Computed values

NH-terminated TiN(111) (1 ML of NH on the sites of the next N layer), surface N atom (bonded to 3 Ti, and to Zr of the adsorbate; level with the adsorbate-free surface's top heavy atom) beside the adsorbed product of the step N-H* + ZrCl4 → N-ZrCl3* + HCl, coverage 1.08 per nm² by r2SCAN+rVV10 (remark: an idealized termination; the product may have lower forms) → shortest bond length N-Ti 1.98 Å, longest bond length N-Ti 2.03 Å, bond length N-Zr (to the adsorbate) 2.11 Å